Calculated properties

| crystal | system | method | ⟨r(Cu–C_lig)⟩ [Å] | number of H-bonds donated to outer-shell waters | number of H-bonds accepted by the solute from the outer waters |
|---|---|---|---|---|---|
| [Cu(CN)3]2- (solvent: water) | trigonal planar, singlet, ligand bound by 3 C; ligand, in any protonation state: cyanide | B3LYP-D4/C-PCM with 12 explicit outer waters | 1.962 | 0.00 | 7 |